[r2SCAN+rVV10] tetragonal HfO2(101)/cubic Ir(111) interface (remark: this method missed its lab check): bulk-crystal DC dielectric constant of the film material in the thickness direction = 66.3, clamped-ion bulk permittivity of the film material in the film thickness direction = 4.78